Computed values

HSE06 run on platinum bromide (PtBr4) in #217 finished: calculated smallest direct gap = 1.87 eV
r²SCAN+rVV10 run on CsKSe in P-62m finished: volume = 37.7 Å^3/atom
r²SCAN run on Ta3NbCoOs3 intermetallic in #166 finished: net spin moment = 0.00 μ_B/atom
r²SCAN run on scandium titanium beryllium carbide (Sc2TiBeC4) in #71 finished: volume = 10.4 Å^3/atom
PBE run on cerium iron phosphide (CeFe2P2) in #139 finished: volume = 14.8 Å^3/atom
r²SCAN run on La2CoRuO6 in P21/c finished: current spin polarization P (maximized over direction) = 0.0 %, maximum altermagnetic spin splitting = 0.00 eV, average altermagnetic spin splitting = 0.000 eV, altermagnetic (AM) stabilisation energy ΔE = min(E_non-AM) − min(E_AM) = -5.6 meV per magnetic atom
PBE run on PbBiO2I in Cmcm finished: net spin moment = 0.00 μ_B/atom
PBE+U run on Cr2SbO6 in P42/mnm finished: net spin moment = 0.56 μ_B/atom
HSE06 run on AgSiBO4 in #166 finished: calculated smallest direct gap = 4.26 eV
r²SCAN run on MgZrOsSn intermetallic in #216 finished: net spin moment = 0.00 μ_B/atom
r²SCAN+U run on iron titanium oxide (FeTi2O6) in #113 finished: theoretical density = 4.42 g/cc, E_compound − E_competing phases = 74 meV per atom
r²SCAN run on Ag2ZrF8 in C2/m finished: volume = 17.5 Å^3/atom
HSE06 run on NaLa2NbO6 in P21/c finished: calculated smallest direct gap = 5.36 eV, theoretical density = 5.87 g/cc, E_compound − E_competing phases = 3 meV per atom
HSE06 run on strontium samarium beryllium oxide (SrSm2BeO5) in #26 finished: theoretical density = 7.17 g/cc, E_compound − E_competing phases = -11 meV per atom
HSE06 run on manganese sulfide (MnS) in #194 finished: calculated band-gap energy = 2.45 eV
r²SCAN run on yttrium silver oxide (YAg3O) in #129 finished: volume = 18.2 Å^3/atom